formula  symmetry  theory  remark  result
Cs₂ZrBr₄Cl₂  C2/m, #12  r2SCAN+rVV10  -  avg. Bader vol. (Cs) 37.1 Å3; avg. Bader vol. (Zr) 12.3 Å3; avg. Bader vol. (Br) 36.8 Å3; avg. Bader vol. (Cl) 32.1 Å3
Y₃Mg₇  C2/m, #12  r2SCAN  -  σ_abs/V for a small spherical nanoparticle in water at λ = 400–700 nm 20 μm²/μm³; σ_abs/V for a small spherical nanoparticle in water at λ = 700–1350 nm 5.6 μm²/μm³
C₆H₁₂CuN₆O₁₀  P1̄, #2  r2SCAN+rVV10  -  effective density of states for holes at T = 300 K 1.1e+21 per cm³; energy separation to the next valence band of the same spin 0.50 eV; energy distance to the opposite-spin VBM 0.32 eV
LaCo2GeP  I4mm  r2SCAN  -  σ_abs/V for a small spherical nanoparticle in water at λ = 400–700 nm 16 μm²/μm³; σ_abs/V for a small spherical nanoparticle in water at λ = 700–1350 nm 7.6 μm²/μm³
K₅PPo  P4/mmm, #123  r2SCAN+rVV10  -  V/N 37.5 Å³/atom
C₃₀H₃₉N₃O₇  P1, #1  r2SCAN+rVV10  -  minimum hydrogen–nitrogen bond distance d_min 1.02 Å; minimum carbon–hydrogen bond distance d_min 1.08 Å; minimum carbon–oxygen bond distance d_min 1.21 Å; minimum carbon–nitrogen bond distance d_min 1.34 Å; nearest-neighbour spacing d(C–C) 1.39 Å
YSc₁₄Zr  P4/mmm, #123  r2SCAN  -  4d orbital population per Y atom (occupied states) 2.5; occupied Y 4d band centre relative to EF -1.01 eV; 3d orbital population per Sc atom (occupied states) 1.8; occupied Sc 3d band centre relative to EF -0.85 eV; 4d orbital population per Zr atom (occupied states) 3.3; occupied Zr 4d band centre relative to EF -0.93 eV
WPd2  Immm  r2SCAN  -  plasma energy 5.58 eV; RMS Fermi velocity 5.61 ×10⁵ m/s; product of electrical resistivity ρ and carrier mean free path λ 9.79 ×10⁻¹⁶ Ω m²; minimum unscreened plasma frequency 3.92 eV; maximum plasma frequency 7.20 eV; ρλ product along the best axis 6.36 ×10⁻¹⁶ Ω m²
SrCoN  P42/mmc  r2SCAN  -  σ_abs/V for a small spherical nanoparticle in water at λ = 400–700 nm 17 μm²/μm³; σ_abs/V for a small spherical nanoparticle in water at λ = 700–1350 nm 5.5 μm²/μm³
Dion–Jacobson layered perovskite KCa₂Nb₃O₁₀  P2₁/m, #11  r2SCAN  -  conduction-band effective mass along b 0.38 m_e; electron effective mass along a 0.39 m_e
Ru₂TiGe  P4/mmm, #123  r2SCAN  -  4d orbital population per Ru atom (occupied states) 7.5; occupied Ru 4d band centre relative to EF -3.24 eV; 3d orbital population per Ti atom (occupied states) 2.8; occupied Ti 3d band centre relative to EF -3.25 eV; 4s orbital population per Ge atom (occupied states) 1.3; occupied Ge 4s band centre relative to EF -10.54 eV
La₃IrAu₂  C2/m, #12  r2SCAN  -  Fermi-level DOS including spin-orbit effects 0.56 per eV per atom
VO(AsO4)  P21/c  r2SCAN  -  elastic tensor component C46 -2.0 GPa
K3AgNp2Se6  C2/m  r2SCAN+rVV10  -  energy above the convex hull 40 meV per atom; atomisation energy per atom 4.10 eV per atom; ρ 5.68 g/cm³; formation energy with SOC -1.425 eV per atom
Hf₃Co₂  Immm, #71  r2SCAN  -  Re(ε) at 633 nm 0.24; imaginary dielectric function ε2(633 nm) 28
Mg₂InBi  P2₁/m, #11  r2SCAN+rVV10  metallic, and in good metals electrons carry most of the heat  K/G 2.74; longitudinal sound velocity 3.21 km s⁻¹; transverse acoustic velocity 1.59 km s⁻¹; average acoustic velocity 1.79 km s⁻¹; Debye temperature (ΘD) 181 K; amorphous limit of the lattice thermal conductivity 0.41 W/(m K)